When polar Pca2₁ ZrO2 containing Y on 12.5% of cation sites together with compensating O-site vacancies on 3.12% of O sites ((111) film at 0% biaxial strain, one quasi-random Zr28Y4O62 cell, uniform polarization reversal through the tetragonal structure) is calculated with HSE06 on r2SCAN+rVV10 geometries (remark: not checked against measurements; a more distorted form of the stress-free polar phase is lower; the reversed state isn't stable), the barrier for reaching the tetragonal structure is 6.9 meV per formula unit.
When polar Pca2₁ ZrO2 containing La on 12.5% of cation sites together with compensating O-site vacancies on 3.12% of O sites ((001) film at +2% biaxial strain, one quasi-random Zr28La4O62 cell, uniform polarization reversal through the tetragonal structure) is calculated with r2SCAN+rVV10 (remark: not checked against measurements; the polar phase is strongly distorted; the tetragonal structure is distorted; the reversed state isn't stable), the barrier for reaching the tetragonal structure is 5.7 meV per formula unit.